Computed values

Formula, Functional, Result
orthorhombic Sr3Sn2O7(100) deposited on tetragonal ZrO2(001), r2SCAN+rVV10, work of separation per unit area 1.01 J/m^2; closest atomic contact across the interface 2.05 angstrom; interface dipole potential step ΔV -2.88 eV
hexagonal Al5C3N(0001)/cubic C(111) heterojunction, r2SCAN+rVV10 with HSE06 band edges, VBO (Al5C3N − C) -0.473 eV; CBO (Al5C3N − C) -3.48 eV